First-principles data

Calculations on BiIn3Se2Te4 (Cm, #8) with PBE+D3(BJ) (remark: doubtful) yield a density of states within about 0.2 eV of the Fermi energy of 0.213 states/eV per atom.
Calculations on WTiSi2 (P-6m2, #187) with DFT (PBE) yield a density of states within about 0.2 eV of the Fermi energy of 0.467 states/eV per atom, a mean Fermi speed of 4.369 10⁵ m/s, a G_H of 81.59 GPa, a modulus of elasticity (Hill average) of 210.9 GPa, a C11 of 220.8 GPa and a C12 of 110.1 GPa.
With PBEsol+SOC, we obtain for CsCl-type NiMn (at 1.5 GPa) a density of states within about 0.2 eV of the Fermi energy of 0.762 states/eV per atom, a mean Fermi speed of 2.942 10⁵ m/s and a maximum site-projected spin moment of 3.364 μB.
With DFT-LDA, we obtain for rocksalt ZrC a density of states within about 0.2 eV of the Fermi energy of 0.153 states/eV per atom and a mean Fermi speed of 5.549 10⁵ m/s.
With PBE+D3(BJ), we obtain for WTaS3Se (P3m1, #156) a density of states within about 0.2 eV of the Fermi energy of 0.427 states/eV per atom.
Calculations on monoclinic TaTe2 (C2/m, #12) (-1.5% biaxial strain in the (001) plane, other dimensions held) with rev-vdW-DF2 yield a density of states within about 0.2 eV of the Fermi energy of 0.355 states/eV per atom, a total energy per atom referenced to zero strain of 4.525 meV/atom and a ⟨σ_∥⟩ (tension positive) of -1.925 GPa.
With DFT-LDA, we obtain for NiAl (P-6m2) a density of states within about 0.2 eV of the Fermi energy of 0.375 states/eV per atom and a mean Fermi speed of 6.346 10⁵ m/s.
With PW91, we obtain for LiAuPbN2 (P-4m2, #115) a density of states within about 0.2 eV of the Fermi energy of 0.295 states/eV per atom.
Calculations on Mn6InSb (P-6m2, #187) (spins ferromagnetic) with WC yield a density of states within about 0.2 eV of the Fermi energy of 0.886 states/eV per atom, a spin polarization near the Fermi level of -8.71 % and a maximum site-projected spin moment of 1.942 μB.
Calculations on ZnY6Ag (P-6m2) with RPBE yield a density of states within about 0.2 eV of the Fermi energy of 1.228 states/eV per atom.
Calculations on Ge2Au2Te5 (P-3m1, #164) (-2.4% uniaxial strain along [1-100]) with DFT-LDA (remark: doubtful) yield a density of states within about 0.2 eV of the Fermi energy of 0.390 states/eV per atom.
Calculations on Sc2CuS3Se (P-6m2, #187) (+1.5% uniaxial strain along [11-20], other dimensions held) with DFT-LDA yield a density of states within about 0.2 eV of the Fermi energy of 0.437 states/eV per atom, a maximum site-projected spin moment of 0.000 μB, a total energy per atom referenced to zero strain of 1.930 meV/atom and a uniaxial stress σ (positive in tension) of 1.971 GPa.
With PW91, we obtain for TaNbV2N4 (Pmm2) (+1% biaxial strain in the (001) plane) (remark: doubtful) a density of states within about 0.2 eV of the Fermi energy of 0.114 states/eV per atom.
With DFT (PBE), we obtain for TlInBi2 (P4/mmm, #123) a density of states within about 0.2 eV of the Fermi energy of 0.530 states/eV per atom, a G_H of 11.01 GPa, a modulus of elasticity (Hill average) of 30.10 GPa, a C11 of 48.66 GPa, a C12 of 36.33 GPa and a C13 of 32.28 GPa.
With TPSS, we obtain for KHgAs (P63mc, #186) (on the lattice of KSnAs) (remark: doubtful) a density of states within about 0.2 eV of the Fermi energy of 0.450 states/eV per atom.
Calculations on Pb2GeSi (C2/m, #12) with DFT (PBE) yield a density of states within about 0.2 eV of the Fermi energy of 0.386 states/eV per atom.
Calculations on Cr3Nb3C4 (P-3m1, #164) (at 5 GPa) with r²SCAN+rVV10 (remark: doubtful) yield a density of states within about 0.2 eV of the Fermi energy of 0.858 states/eV per atom.
With DFT (r2SCAN), we obtain for Cu3Mn (Pmmm, #47) (remark: not the ground state) a density of states within about 0.2 eV of the Fermi energy of 0.411 states/eV per atom, a mean Fermi speed of 6.246 10⁵ m/s, a spin polarization near the Fermi level of -32.10 % and a maximum site-projected spin moment of 3.846 μB.
With DFT (PBEsol), we obtain for WAl2 (Cmmm, #65) a density of states within about 0.2 eV of the Fermi energy of 0.585 states/eV per atom, a G_H of 61.14 GPa and a modulus of elasticity (Hill average) of 162.4 GPa.
With DFT (r2SCAN), we obtain for CoNi3GeSi3 (Pm, #6) (-1% biaxial strain in the (001) plane) (remark: doubtful: the average over energy may be far from the value at the Fermi level itself, and can even change the other way) a density of states within about 0.2 eV of the Fermi energy of 0.260 states/eV per atom.
With revPBE, we obtain for a sheet of TiVPbS6 (on the lattice of TiVSnS6) a density of states within about 0.2 eV of the Fermi energy of 0.351 states/eV per atom.
Calculations on WC-type MoN (P-6m2) with TPSS yield a density of states within about 0.2 eV of the Fermi energy of 0.557 states/eV per atom, a mean Fermi speed of 6.261 10⁵ m/s and an E − E(P63mc) of 111.1 meV/atom.
Calculations on HfC (P63/mmc) with revPBE yield a density of states within about 0.2 eV of the Fermi energy of 0.087 states/eV per atom.
Calculations on Ag2CuPb (Pmn21, #31) with DFT (r2SCAN) yield a density of states within about 0.2 eV of the Fermi energy of 0.268 states/eV per atom.